Calculated properties

formula & symmetry & case & functional & remark & result \\
\hline
6-atom Al cluster on hydroxylated monoclinic HfO2(-111), with 2.3 terminal OH and 2.3 bridging OH per nm² & - & adsorbed without reacting with the surface & r2SCAN+rVV10 & this method missed its lab check; rests on an intact structure that is metastable against reacting with the surface; the flat form isn't level & E(heaped or upright) − E(flat-lying) -0.65 eV \\
zinc-blende GaP & F-43m & B interstitial, defect charge +1, concentration 1e20 cm⁻³, carrier-phonon scattering not included & r2SCAN + T-matrix and Boltzmann transport & this method missed its lab check on dopants that give free carriers; the defect's scattering is probably a little low & relative decrease in lattice thermal conductivity κ_L at 300 K 72 %; 300 K thermal resistivity rise due to defects 24 m K/kW \\
the reactant complex of the gas-phase abstraction Zr(N(CH3)2)4 + CH3 → Zr(CH3NCH2)(N(CH3)2)3 + CH4 & - & doublet & PBE0-D3(BJ)//ωB97X-D3(BJ) & not checked against measurements & ΔH_298 with respect to the isolated reactants -9.3 kJ/mol \\
Ga2O3 (amorphous) & - & Ga atom (with a share of the trapped electrons; neighbours O at 1.82, 1.92 and 1.95 Å; nearest metal Ga at 2.33 Å; 3.89 Å from the defect) at interstitial H (charge -1; as a hydroxyl; nearest metals Ga at 2.5 Å, Ga at 2.5 Å, Ga at 2.8 Å, Ga at 2.9 Å and Ga at 3.1 Å) & r2SCAN ΔSCF & not checked against measurements; a learned potential made the glass; metals trap two of the electrons; without the cell's charged background, about 0.2 eV higher per unit of positive charge & Ga 2p core-level binding energy shift relative to the Ga average in the defect-free film -0.60 eV \\
amorphous Ga-Zn-O with Ga:Zn = 5:1 & - & Ga atom (bonded to 5 O; to 4 O without the defect; 2.63 Å from the defect) at interstitial H (charge +1; as a hydroxyl; nearest metals Ga at 2.4 Å, Zn at 2.6 Å, Ga at 2.6 Å, Zn at 3.1 Å and Ga at 3.1 Å) & HSE06 on r2SCAN geometries & such values missed their lab check; a learned potential made the glass; includes a lasting rearrangement of the glass & NQCC C_Q for Ga-71 12.1 MHz \\
bond-breaking step HCOOH* → HCOO* + hydrogen adatom on molybdenum (110) with a preadsorbed C6H6 density of 1.7 nm⁻² & - & cell cross-section 1.75 nm^2 & harmonic transition-state theory on RPBE//rev-vdW-DF2 & any barrier to entering the layer is left out & log10 of the reactive sticking probability at 300 °C, assuming no blocking by the layer -3.4 \\
a-In–Ga–Zn–O with cation ratio In:Ga:Zn = 1:1:4 & - & Zn atom (bonded to 4 O; 3.32 Å from the defect) at interstitial H (charge -1; as H on metal; nearest metals Zn at 1.9 Å, In at 1.9 Å, Zn at 2.2 Å, Zn at 2.5 Å and Zn at 3.2 Å) & HSE06 on r2SCAN geometries & such values missed their lab check; a learned potential made the glass; usually not the lowest form at this charge; includes a lasting rearrangement of the glass & ⁶⁷Zn quadrupolar coupling constant C_Q 13.7 MHz \\
BP & F-43m & P vacancy at the (111) coherent twin boundary, rotation twin, q = +1 & HSE06 on r2SCAN geometries (VASP) & not checked against measurements; uncertain by about 0.005 eV from the potential step across the fault & dopant segregation energy at the site closest to the fault plane, taken from the side of the polar fault with the lower dopant energy, negative values meaning segregation is favored 0.144 eV; dopant segregation energy at the most favorable site near the fault, taken from the side of the polar fault with the lower dopant energy, negative values meaning segregation is favored 0.012 eV \\
bare TiN(100) surface & - & surface Ti atom (bonded to 5 N, and to B of the adsorbate; level with the adsorbate-free surface's top heavy atom) beside the adsorbed product of the step B2H6 → H* + B2H5* (B2H6 dissociates at its B-H bond), surface concentration Γ = 0.86 nm⁻² & RPBE ΔSCF on r2SCAN+rVV10 geometries & its lab check passed, but had no case like this; the product may have lower forms & ΔBE(Ti 2p3/2) vs. the substrate peak 0.08 eV \\
a regular Si-O bond near the interface of HfO2/SiO2 on Si(110) & - & 1.0 Å into the amorphous SiO2 from interface 1, the upper (110) face of Si against SiO2, total charge 0, reaction: among the atoms of Si-O + HF, a step that breaks O-H and F-H and forms O-H, Si-F, O-Hf and Si-F & r2SCAN+rVV10 & one path at one site in one model; not checked against measurements & E_IS − E(site⁰) − E(HF, gas) -0.29 eV; final-state energy, E_FS, with the bare neutral site and HF in the gas phase as the energy zero 0.15 eV \\
the aqueous cleavage of the Si-Ge bond of SiH2(OH)-GeH3 (a cluster model of SiGe) by HF2⁻ with NH4⁺ & - & 3 further explicit waters, etchant at 1 mol/L, its parts already together, associative path & r2SCAN-D4/SMD//B3LYP-D4 & this method missed its lab check; ωB97M-V's barriers for Ge and SiGe are far above those from measured etch rates & ΔG‡(25 °C, largest rise from reactants or any earlier minimum) 51.5 kJ/mol; log10(k_Eyring/s⁻¹) per bond at 25 °C with 1 mol/L pre-associated etchant 3.8 \\
acetic acid adsorbed on hydroxylated tetragonal SrTiO3(001), SrO-ended, with 3.3 OH that bridge two Sr and 3.3 lattice OH per nm² & - & coverage 0.83 per nm², intact & RPBE-D3//r2SCAN+rVV10 & not checked against measurements; the real surface's reconstruction is left out; the surface is metastable, as it has a lower form; at best metastable, as a reacted form is lower in r2SCAN+rVV10; a bond of the surface opens & adsorption energy E_ads (negative = exothermic) -0.76 eV \\
β-Si3N4(0001) slab terminated by 6.0 NH2 and 6.0 NH per square nanometer of surface & - & C atom (in a molecule with no bond to the surface; bonded to 3 H and N; one of 8 alike) of intact adsorbed Hf(NMe2)4, surface concentration Γ = 0.67 nm⁻² & HSE06 ΔSCF on r2SCAN+rVV10 geometries & not checked against measurements & core-level C 1s binding-energy shift relative to C bonded to 3 H and N in gaseous Hf(NMe2)4, a mean over 8 such atoms -0.62 eV \\
a 6-atom Al cluster on bare InP(110) & - & lowest form found, unreacted with the surface & DFT-PBEsol & the same calculation in r2SCAN+rVV10 missed its lab check; may include a change of the surface itself; the intact adatom is only metastable; rests on an intact structure that is metastable against reacting with the surface; the flat form isn't level & energy released per atom when isolated adatoms aggregate into the cluster (positive if exothermic) 0.51 eV; energy required to detach a single atom from the cluster onto the bare surface as an isolated adatom 0.85 eV \\
an O vacancy near the interface of amorphous Al2O3 on amorphous SiO2 & - & 1.2 Å into the amorphous Al2O3 from interface 1 & HISS & one site in one model; shallow levels aren't counted; the defect moves or rebonds away from this site; includes a wider rearrangement of the stack; a lower structure may be missing & stable charge state with the Fermi level at the conduction band minimum of a-Al2O3 -2 e \\
reaction HfH(cyclo[CCHCHCHCH])(Cp)* → Hf(cyclo[CCHCHCHCH])(Cp)* + H* on Hf/N-terminated HfN(100) & - & - & r2SCAN+rVV10//rev-vdW-DF2 & the same calculation in rev-vdW-DF2 missed its lab check & energy barrier for the surface reaction from the adsorbed initial state 1.23 eV \\
InP (F-43m) with Ca on 1.56% of the In sites (3.1×10²⁰ cm⁻³) & - & periodic array of neutral dopants, at the undoped r2SCAN+rVV10 lattice & DFT-r2SCAN & the same calculation in HSE06 missed its lab check & SOC-induced change in optical effective mass (undoped host, rigid bands, same hole concentration) 14 % \\
theta-Al2O3 & - & Ga atom occupying an Al lattice site next to a H interstitial, charge 0, spin 1/2, on the Al site with 4 O at a mean 1.77 Å, about C1 symmetry, nucleus: O with 1 H at 1.49 Å and 3 Al at 1.79 to 1.93 Å, 1.49 Å from the atom with the most spin & DD-PBE0 on HSE06 geometries & this charge is never the stable one & isotropic hyperfine parameter a for ¹⁷O -151 MHz; ¹⁷O anisotropic hfi parameter (A∥ − a)/2 -32.3 MHz; nuclear quadrupole coupling constant of ¹⁷O 0.58 MHz; Voronoi spin population of the atom 0.195 electrons \\
near-interfacial O_i defect in an a-La2O3/a-SiO2 stack & - & a-La2O3 side, 5.3 Å from interface 1, nearest neighbors 3 La and 1 O (q = +2), 4 La (q = -2) & DFT-HSE06 & one site in one model; this method missed its lab check & (+2/0) charge transition level above the VBM of amorphous La2O3 1.30 eV; conduction band minimum of amorphous La2O3 minus the (+2/0) charge transition level 3.42 eV; (+2/0) charge transition level above the VBM of amorphous SiO2 3.45 eV; conduction band minimum of amorphous SiO2 minus the (+2/0) charge transition level 4.03 eV \\
Cu2Al3 intermetallic & P-3m1 & freestanding (0001) thin film (t = 1 nm), slab of 10 atomic planes cleaved to leave Al 0.95 Å above the underlying Cu plane on each face, conduction along [11-20] at 300 K & RPBE on rescaled r2SCAN geometries & not checked against measurements & ballistic-limit G/W 10.6 G₀/nm; ballistic conductance per unit cross-sectional area 0.811 ×10¹⁵ S/m²; ballistic conductance per area normalized to the bulk value 1.33; σ/σ_bulk (same constant τ) 1.15 \\
wet-etch step in which the Ge-O bond of the SiGe oxide model Ge(OH)3-OSiH3 is acid-hydrolyzed with aqueous H3O⁺ & - & extra explicit waters: 4, etchant: 1 M, mechanism: associative & ωB97M-V/SMD//B3LYP-D4 & this method missed its lab check; probably too high, as the hydronium must stay beside the bond & ΔG of the product complex vs. separated reactants (25 °C) 35.7 kJ/mol \\
gaseous InH2(PH3) & - & name: dihydrido(phosphine)indium & binary-encounter-Bethe (BEB) theory on G0W0 levels//ωB97X-D3(BJ) & not checked against measurements & electron-impact ionization rate constant (Maxwellian EEDF, T_e = 2 eV) 1.1e-15 m³/s; electron-impact ionization rate constant (Maxwellian EEDF, T_e = 3 eV) 5.4e-15 m³/s; electron-impact ionization rate constant (Maxwellian EEDF, T_e = 5 eV) 2.4e-14 m³/s; electron-impact ionization rate constant (Maxwellian EEDF, T_e = 10 eV) 9.7e-14 m³/s \\
SiHCl3 adsorbed on the mixed cobalt/silicon-terminated (100) face of CoSi already covered with 4.3 PF3 species per square nanometer & - & cell cross-section 1.17 nm^2 & optB88-vdW//rev-vdW-DF2 & the same calculation in rev-vdW-DF2 missed its lab check on clean surfaces; an adsorbed state may be short-lived; a pose with a barely broken bond is lower; it may split as it lands; it binds differently on the clean surface & change in adsorbate binding energy from the clean surface (positive = weakened, negative = strengthened) 0.38 eV \\
reaction Rh(acac)(cod)* → Rh(acac)* + cod* on Rh(211) precovered with 11.2 B per nm² & - & 1.78 nm² cell, acac: acetylacetonate, cod: 1,5-cyclooctadiene & harmonic transition-state theory on RPBE//rev-vdW-DF2 & the barrier may be far too high, as the path may not begin at the reactant's lowest pose; DFT didn't follow the whole path; may be too fast, as any rise to the separated fragments isn't counted & log10 of the reactive sticking coefficient at 300 °C -17.4 \\